First-principles data

According to Meep, on r2SCAN with the gap of HSE06, NiO2 (R-3m) has an extinction ratio of the wire-grid polariser at a wavelength of 365 nm of 18.1 dB and a TM transmittance of the wire-grid polarizer at 365 nm of 65 %.

At the Meep, on r2SCAN level, cubic UB12 (Fm-3m) shows an extinction ratio of the wire-grid polariser at a wavelength of 365 nm of 31.5 dB and a TM transmittance of the wire-grid polarizer at 365 nm of 66 %.

According to Meep, on r2SCAN, cubic Sc4Ir7As6 (Im-3m) has an extinction ratio of the wire-grid polariser at a wavelength of 365 nm of 45.8 dB and a TM transmittance of the wire-grid polarizer at 365 nm of 61 %.

According to Meep, on r2SCAN with the gap of HSE06, diamond cubic Si (Fd-3m) has an extinction ratio of the wire-grid polariser at a wavelength of 365 nm of 9.2 dB and a TM transmittance of the wire-grid polarizer at 365 nm of 65 %.

According to Meep, on r2SCAN, triclinic Co2Ni13 (P-1) has an extinction ratio of the wire-grid polariser at a wavelength of 365 nm of 25.2 dB and a TM transmittance of the wire-grid polarizer at 365 nm of 71 %.

According to Meep, on r2SCAN, orthorhombic InGa2AlBi2Sb2 (Fmm2) has an extinction ratio of the wire-grid polariser at a wavelength of 365 nm of 53.1 dB and a TM transmittance of the wire-grid polarizer at 365 nm of 59 %.

According to Meep, on r2SCAN, trigonal Ag5In2O6 (P-31m) has an extinction ratio of the wire-grid polariser at a wavelength of 365 nm of 8.0 dB and a TM transmittance of the wire-grid polarizer at 365 nm of 79 %.

At the Meep, on r2SCAN with the gap of HSE06 level, hexagonal SnSi (P6_3mc) shows an extinction ratio of the wire-grid polariser at a wavelength of 365 nm of 53.7 dB and a TM transmittance of the wire-grid polarizer at 365 nm of 49 %.